Calculated properties

Formula, Case, Theory, Remark, Transition level above valence band of 4H-SiC (+1/0) [eV], Transition level below conduction band of 4H-SiC (+1/0) [eV], Transition level above valence band of amorphous SiO2 (+1/0) [eV], Transition level below conduction band of amorphous SiO2 (+1/0) [eV]
interstitially incorporated C close to where the SiO2 film meets the 4H-SiC(11-20) substrate, "amorphous SiO2 side of interface 2, depth 4.6 Å, bound to 1 O and 1 Si in the +2 charge state, 1 O and 2 Si in the -2 state", HSE06, one site in one model; a metastable level; includes a wider rearrangement of the stack; this method missed its lab check, 0.31, 2.83, 2.51, 4.96